Ca4IrO6 in R-3c, Rh substituting for Ir, 1 in 4 by DFT-PBEsol => net spin moment of the cell 4 μB, largest spin moment on one atom 0.588 μB
InGa3TeSe3 in #156, substitutional bismuth on the tellurium site, on 1 of 4 sublattice sites by r2SCAN+D3(BJ) (remark: doubtful: the moment doesn't fit the electron count, so bands are partly filled on this k-mesh) => net spin moment of the cell 0.556 μB, largest spin moment on one atom 0.105 μB
ε-InSe in #187, substitutional tantalum on the selenium site (site 2 of 2), on 1 of 16 sublattice sites by DFT-r2SCAN (remark: doubtful: the moment doesn't fit the electron count, so bands are partly filled on this k-mesh) => net spin moment of the cell 0.683 μB, largest spin moment on one atom 0.271 μB
L10 NiCu in P4/mmm, Co substituting for Ni, 1 in 16 by DFT-r2SCAN (remark: doubtful: two programs disagree under PBEsol) => net spin moment of the cell 7.649 μB
KAsS3 in #4, neutral sulfur-on-arsenic antisite, simulation box of 30 atoms by DFT (LDA) => net spin moment of the cell 1 μB, largest spin moment on one atom 0.200 μB
zircon (ZrSiO4), substitutional bismuth on the silicon site, on 1 of 8 sublattice sites by DFT (LDA) => net spin moment of the cell 0.999 μB, largest spin moment on one atom 0.162 μB
Cu3Nb2O8 in #2, substitutional germanium on the niobium site, on 1 of 4 sublattice sites by DFT-r2SCAN (remark: not the ground state) => net spin moment of the cell 5 μB, largest spin moment on one atom 0.671 μB
Mn4BeSn7 in #44, well-separated dopants by DFT-r2SCAN (remark: doubtful) => net spin moment of the cell 27.45 μB
Ra2AuInO4 in P4/mmm, Mg substituting for Au, 1 in 4 by DFT-r2SCAN => net spin moment of the cell 0.927 μB, largest spin moment on one atom 0.051 μB
tetragonal PbTiO3 in #99, substitutional arsenic on the oxygen site (1-fold site), on 1 of 18 sublattice sites by DFT (LDA) => net spin moment of the cell 0.942 μB, largest spin moment on one atom 0.531 μB
SrCu2O2 in #141, substitutional iridium on the strontium site, 25% Ir doping by DFT-PBEsol (remark: doubtful: it relaxed to a cell whose proportions differ from the given one's by over 8%) => net spin moment of the cell 3 μB, largest spin moment on one atom 1.089 μB
Mg2ZnS3 in #9, substitutional bismuth on the magnesium site (site 2 of 2), on 1 of 12 sublattice sites by DFT-r2SCAN => net spin moment of the cell 1 μB, largest spin moment on one atom 0.304 μB
RuAl2 in I4/mmm, Hf substituting for Ru, 1 in 9 by DFT-r2SCAN (remark: doubtful: the moment doesn't fit the electron count, so bands are partly filled on this k-mesh) => net spin moment of the cell 2.37 μB, largest spin moment on one atom 0.664 μB
SiO2 in #5, substitutional antimony on the silicon site (site 4 of 4), 25% Sb doping by DFT (LDA) => net spin moment of the cell 1 μB, largest spin moment on one atom 0.397 μB
AgCu2PS4 in #31, substitutional manganese on the copper site, on 1 of 8 sublattice sites by DFT-r2SCAN => net spin moment of the cell 4 μB, largest spin moment on one atom 3.984 μB
orthorhombic perovskite LaGaO3, substitutional calcium on the lanthanum site, on 1 of 8 sublattice sites by DFT-r2SCAN => net spin moment of the cell 0.991 μB, largest spin moment on one atom 0.053 μB